Computed values

monoclinic Pd₃PtGe (No. 12) was studied in r2SCAN, where its volume per atom equals 15 A^3/atom.